Simulation summary

At the PBE+D3(BJ) level, CsCl-type LiAu in Pm-3m (+1.5% shear strain between [001] and [110]) (remark: doubtful) shows a mean Fermi velocity ⟨vF⟩ of 8.486 10⁵ m/s.
At the PBE level, NaCl-type cerium monoxide shows a mean Fermi velocity ⟨vF⟩ of 1.734 10⁵ m/s.
At the LDA level, mercury in P6/mmm, #191 (-1.6% uniaxial strain parallel to [0001]) shows a mean Fermi velocity ⟨vF⟩ of 10.58 10⁵ m/s.
At the PBE level, AgZn in P4/mmm (started as Cmmm) (remark: doubtful) shows a mean Fermi velocity ⟨vF⟩ of 14.10 10⁵ m/s.
According to WC, TaZrSi2 in R-3m (+2% biaxial strain in the (0001) plane, other dimensions held) (remark: doubtful) has a mean Fermi velocity ⟨vF⟩ of 5.185 10⁵ m/s.
According to PBEsol, GaNiRuTi in P4mm, #99 (remark: doubtful) has a mean Fermi velocity ⟨vF⟩ of 3.615 10⁵ m/s.
At the PBEsol level, CoFe₂Pd in P4/mmm, #123 shows a mean Fermi velocity ⟨vF⟩ of 3.605 10⁵ m/s and a maximum local spin moment of 2.711 μB.
According to PBEsol, FeMnSSe in R3m (+1.2% biaxial strain in the (10-10) plane) has a mean Fermi velocity ⟨vF⟩ of 3.028 10⁵ m/s, a maximum local spin moment of 3.362 μB, a total energy per atom referenced to zero strain of 2.265 meV per atom and an average in-plane stress (tensile positive) of 2.135 GPa.
According to PBE, Heusler Co₂FeIn in Fm-3m, #225 (at p = 3 GPa) has a mean Fermi velocity ⟨vF⟩ of 5.353 10⁵ m/s and a maximum local spin moment of 2.803 μB.
At the PBE+D3(BJ) level, CuIn in Pm-3m, #221 (remark: doubtful) shows a mean Fermi velocity ⟨vF⟩ of 11.21 10⁵ m/s.
According to PBEsol, TaCo in P-6m2 has a mean Fermi velocity ⟨vF⟩ of 2.767 10⁵ m/s, a spin polarization near EF of -16.67 % and a maximum local spin moment of 0.668 μB.
According to LDA (VWN), CoFePtNi in Pmmm (remark: doubtful) has a mean Fermi velocity ⟨vF⟩ of 3.155 10⁵ m/s.
According to RPBE, AlAsBiP in Pmm2, #25 has a mean Fermi velocity ⟨vF⟩ of 5.264 10⁵ m/s.
According to PBE, AsErLaP in R3m, #160 ([0001] axis strained by +1.5%, remaining dimensions unchanged) has a mean Fermi velocity ⟨vF⟩ of 1.200 10⁵ m/s, a maximum local spin moment of 2.722 μB, a total energy per atom referenced to zero strain of 1.978 meV per atom and a uniaxial stress (+ tensile, − compressive) of 1.558 GPa.
At the LDA level, Ag₂CuSn in P3m1, #156 (at p = 7.5 GPa) (remark: doubtful) shows a mean Fermi velocity ⟨vF⟩ of 9.409 10⁵ m/s.
At the PBEsol level, ordered Ta₀.₅Nb₀.₅As₀.₅P₀.₅ in Imm2, #44 (-1.5% (001) biaxial strain) shows a mean Fermi velocity ⟨vF⟩ of 3.411 10⁵ m/s.
According to LDA, PdSeTe in P3m1, #156 (+3% (0001) biaxial strain) (remark: doubtful) has a mean Fermi velocity ⟨vF⟩ of 5.647 10⁵ m/s.
At the WC level, L12 trinickel silicide (+2% (001) biaxial strain) shows a mean Fermi velocity ⟨vF⟩ of 1.742 10⁵ m/s.
At the PBE level, tungsten in P6₃/mmc, #194 (remark: doubtful) shows a mean Fermi velocity ⟨vF⟩ of 5.099 10⁵ m/s.
At the r2SCAN level, LaVZn₂ in P4/mmm, #123 (remark: not the ground state) shows a mean Fermi velocity ⟨vF⟩ of 3.235 10⁵ m/s, a spin polarization near EF of 10.64 % and a maximum local spin moment of 2.305 μB.
At the PBE level, CNbTa in P3m1, #156 (+3% (11-20) biaxial strain) (remark: doubtful) shows a mean Fermi velocity ⟨vF⟩ of 2.710 10⁵ m/s.
According to PBE+D3, InLi₂Pb in Fm-3m, #225 (remark: doubtful) has a mean Fermi velocity ⟨vF⟩ of 11.58 10⁵ m/s.
At the vdW-DF2 level, Se in Pmma (+1.2% biaxial strain in the (100) plane) (remark: doubtful) shows a mean Fermi velocity ⟨vF⟩ of 8.733 10⁵ m/s.
According to LAK, ZrCrN2 in P-6m2 has a mean Fermi velocity ⟨vF⟩ of 1.751 10⁵ m/s.
According to AM05, Ag in Im-3m has a mean Fermi velocity ⟨vF⟩ of 13.90 10⁵ m/s, an elastic stiffness constant C11 of 106.2 GPa, an elastic stiffness constant C12 of 113.3 GPa and an elastic stiffness constant C44 of 74.28 GPa.
At the LDA level, niobium shows a mean Fermi velocity ⟨vF⟩ of 5.859 10⁵ m/s.
At the LDA level, zirconium nitride in P6₃/mmc, #194 (shear strain of +1.5% between the [11-20] and [0001] directions) (remark: doubtful) shows a mean Fermi velocity ⟨vF⟩ of 4.677 10⁵ m/s.
At the PW91 level, CoO₂Zn in P3m1, #156 (remark: not the ground state) shows a mean Fermi velocity ⟨vF⟩ of 1.400 10⁵ m/s, a spin polarization near EF of -46.66 % and a maximum local spin moment of 2.332 μB.
According to r2SCAN, ordered In₀.₅Al₀.₅As in P-6m2, #187 has a mean Fermi velocity ⟨vF⟩ of 3.837 10⁵ m/s.
According to LDA, α′-Ag₃In (remark: doubtful) has a mean Fermi velocity ⟨vF⟩ of 12.41 10⁵ m/s.
At the r2SCAN level, ordered AcZn₀.₅Hg₀.₅ in Fm-3m, #225 (remark: doubtful) shows a mean Fermi velocity ⟨vF⟩ of 3.937 10⁵ m/s.
At the LDA level, SbTe in P6₃/mmc, #194 shows a mean Fermi velocity ⟨vF⟩ of 5.261 10⁵ m/s and a relative energy E_rel (reference: P-3m1 structure) of 350.2 meV per atom.